Simulation summary

optB88-vdW//r²SCAN+rVV10 gives Mo(CO)6 adsorbed on a full inhibitor layer of N,N-dimethylaniline (bound by PhNMe2 → C8H10N* + ½ H2; 2.2 per nm²), less one molecule per cell, on bare TiN(100) (1.78 nm² cell) (remark: not checked against measurements; its electronic state is in doubt) an E_ads of the molecule (negative = bound) of -1.54 eV.
r²SCAN+rVV10 gives the reaction Mo(CO)6 → MoC5O5* + CO* on bare NiSi(010), in the setting Pnma, whose b is the shortest axis (1.13 nm² cell) (remark: the slab has a lower form) a d_TS(Mo–C) of the bond cleaved in the reaction of 2.10 Å, a lower bound on the imaginary frequency of the transition state of 49 cm^-1 and a zero-point energy correction to the transition-state energy relative to the separated reactants of -0.01 eV.
transition-state theory on HSE06-D3(BJ)//r²SCAN+rVV10 gives tris(methylcyclopentadienyl)yttrium adsorbed on amorphous HfO2 film surface with an areal OH density of 6.7/nm² (supercell area of 1.19 nm²) (remark: not checked against measurements; crowded by its periodic images; one patch of a glass that a learned potential made) a molecular desorption activation energy from the local Arrhenius slope at 250 °C of 1.60 eV, a log10(k_des/s⁻¹) for molecular desorption at 150 °C of 0.6, a log10(k_des/s⁻¹) for molecular desorption at 250 °C of 4.3, a log10(k_des/s⁻¹) for molecular desorption at 350 °C of 6.7 and a log10(k_des/s⁻¹) for molecular desorption at 450 °C of 8.5.
r²SCAN+rVV10 gives bis(ethylcyclopentadienyl)ruthenium adsorbed on a full inhibitor layer of butanethiol (bound by BuSH → C4H9S* + ½ H2; 5.9 per nm²), less one molecule per cell, on clean Cu(100) (supercell area of 1.01 nm²) (remark: not checked against measurements; crowded by its periodic images; the reference layer relaxed to a lower form) an E_ads of the molecule (negative = bound) of -0.70 eV.
transition-state theory on optB88-vdW//r²SCAN+rVV10 gives the reaction C9H13O3Si* + H2 → SiPh(OMe)3 + H* at a full inhibitor layer of trimethoxy(phenyl)silane (bound by SiPh(OMe)3 → SiC9H13O3* + ½ H2; 1.3 per nm²) on bare Mo(110) (1.54 nm² cell, gas at 10 Pa) (remark: r2SCAN+rVV10 missed its lab check on layers' densities and losses) an E_A (Arrhenius) for volatile product desorption at 250 °C of 3.63 eV and a decadic logarithm of the rate constant for release of the gaseous product from the surface in s⁻¹ at 250 °C of -12.6.
transition-state theory on rev-vdW-DF2//r²SCAN+rVV10 predicts that the reaction Mo(NMe2)3* + H2 → MoH(NMe2)2* + HNMe2 on wurtzite CoO(0001) with 5.7 bridging OH per nm² (a model of cobalt's native oxide), carrying the product of O-H* + Mo(NMe2)4 → O-Mo(NMe2)3* + HNMe2 (10 Pa gas pressure, 1.40 nm² cell) (remark: not checked against measurements; a higher saddle may lie on the way; its electronic state is in doubt; the precursor's own reaction is doubtful; the reference surface relaxed to a lower form; this method nearly closes the oxide's gap) has a log10 of the net rate per site in s⁻¹ at 150 °C, ignoring competing reactions of -3.4, a log10 of the net rate per site in s⁻¹ at 250 °C, ignoring competing reactions of -2.2, a log10 of the net rate per site in s⁻¹ at 350 °C, ignoring competing reactions of -1.4 and a log10 of the net rate per site in s⁻¹ at 450 °C, ignoring competing reactions of -0.8.
r²SCAN+rVV10 gives the reaction [C7H17NO2Si]H* + Ru(EtCp)2 → [C7H17NO2Si]Ru(EtCp)* + EtCpH (Ru(EtCp)2 = bis(ethylcyclopentadienyl)ruthenium) at a full inhibitor layer of (3-aminopropyl)triethoxysilane (bound by APTES + H* → SiC7H18NO2* + C2H6O; 0.7 per nm²) on SiOCH, modeled as methylated amorphous SiO2 with 2.8 Si-CH3 and 1.4 OH per nm² (supercell area of 1.45 nm²) (remark: not checked against measurements; an unconfirmed saddle; one patch of a glass that a learned potential made; the slab may have a lower form) a transition-state energy referenced to the reactants at infinite separation of 1.42 eV and an activation barrier from the adsorbed state of 2.23 eV.
transition-state theory on rev-vdW-DF2//r²SCAN+rVV10 gives the reaction O-H* + Ru(EtCp)(dmpd) → O-Ru(EtCp)* + Hdmpd (Ru(EtCp)(dmpd) = (2,4-dimethylpentadienyl)(ethylcyclopentadienyl)ruthenium) on amorphous Ta2O5 with 4.7 OH per nm² (1.27 nm² cell, gas at 10 Pa) (remark: this method missed its lab check on sticking probabilities; a lower path may exist; one patch of a glass that a learned potential made; the product can fall back, so it assumes a further step that takes 1 s; the saddle may be that of another motion; the slab has a lower form) a log10 of the net rate per site in s⁻¹ at 250 °C, ignoring competing reactions of -5.2, a log10 of the net rate per site in s⁻¹ at 350 °C, ignoring competing reactions of -3.5 and a log10 of the net rate per site in s⁻¹ at 450 °C, ignoring competing reactions of -2.3.
transition-state theory on HSE06-D3(BJ)//r²SCAN+rVV10 predicts that the reaction MoCl5 → MoCl4* + Cl* at a full inhibitor layer of FC6H4NH2 (bound by FC6H4NH2 + OH* → C6H5NF* + H2O; 3.6 per nm²), less one molecule per cell, on amorphous Al2O3 film surface with an areal OH density of 7.2/nm² (10 Pa gas pressure, 1.11 nm² cell) (remark: not checked against measurements; an unconfirmed saddle; in the adsorbed product the ligand only bridges to the surface; its electronic state is in doubt; one patch of a glass that a learned potential made; the product can fall back, so it assumes a further step that takes 1 s; the slab has a lower form; with estimated vibrations) has a log10 of the net rate per site in s⁻¹ at 250 °C, ignoring competing reactions of 1.5, a log10 of the net rate per site in s⁻¹ at 400 °C, ignoring competing reactions of -1.0 and a log10 of the net rate per site in s⁻¹ at 550 °C, ignoring competing reactions of -3.3.
transition-state theory on r²SCAN+rVV10 gives the reaction O-H* + TiCl4 → O-TiCl3* + HCl at a full inhibitor layer of acetylacetone (enol) (bound by Hacac + OH* → C5H7O2* + H2O; 2.0 per nm²), less one molecule per cell, on amorphous TiO2 film surface with an areal OH density of 4.1/nm² (10 Pa gas pressure, 1.46 nm² cell) (remark: not checked against measurements; one patch of a glass that a learned potential made; with estimated vibrations) a log10 of the net rate per site in s⁻¹ at 150 °C, ignoring competing reactions of 4.1, a log10 of the net rate per site in s⁻¹ at 250 °C, ignoring competing reactions of 3.6 and a log10 of the net rate per site in s⁻¹ at 350 °C, ignoring competing reactions of 3.0.
transition-state theory on rev-vdW-DF2//r²SCAN+rVV10 predicts that the reaction Hf(NMe2)4 → C8H23HfN4* + H* (by C-H scission; Hf(NMe2)4 = tetrakis(dimethylamido)hafnium) at a full inhibitor layer of phenylphosphonic acid (bound by PhPO3H2 → PC6H6O3* + ½ H2; 2.0 per nm²) on clean W(110) (10 Pa gas pressure, 1.48 nm² cell) (remark: not checked against measurements; an unconfirmed saddle; assumes that the H is carried off; other bonds change too; the true top may be higher; with estimated vibrations) has a log10 of the net rate per site in s⁻¹ at 150 °C, ignoring competing reactions of 3.3, a log10 of the net rate per site in s⁻¹ at 250 °C, ignoring competing reactions of 1.4 and a log10 of the net rate per site in s⁻¹ at 350 °C, ignoring competing reactions of 0.2.
transition-state theory on rev-vdW-DF2//r²SCAN+rVV10 gives the reaction [C4H10O3P]H* + Hf(NEtMe)4 → [C4H10O3P]Hf(NEtMe)3* + HNEtMe (Hf(NEtMe)4 = tetrakis(ethylmethylamido)hafnium) at a full inhibitor layer of butylphosphonic acid (bound by BuPO3H2 → PC4H10O3* + ½ H2; 5.7 per nm²), less one molecule per cell, on clean Ru(0001) (10 Pa gas pressure, 1.57 nm² cell) (remark: not checked against measurements; a chelated product may be lower; a product has no bond to the surface, and might desorb; the reference layer relaxed to a lower form; the separated products may be too high; with estimated vibrations) a decadic logarithm of the rate constant for release of the gaseous product from the surface in s⁻¹ at 250 °C of 12.2.